First-principles data

(2,4-dimethylpentadienyl)(ethylcyclopentadienyl)ruthenium adsorbed on Co(0001), with a full layer of H in fcc hollows, non-dissociative adsorption, θ = 1.19 nm⁻²; r2SCAN+rVV10; shortest nonbonded distance from adsorbate H to surface Co 2.90 Å; largest change in Ru-C bond length on adsorption 0.022 Å